Simulation summary

When substitutional lanthanum on the aluminum site in NiAl [#221] is calculated with r2SCAN, the local magnetic moment on La is 0 Bohr magnetons, the trace of the relaxation volume tensor is 20.1 Å^3, the shortest La-Ni interatomic distance is 2.64 Å and the shortest La-Al interatomic distance is 3.00 Å.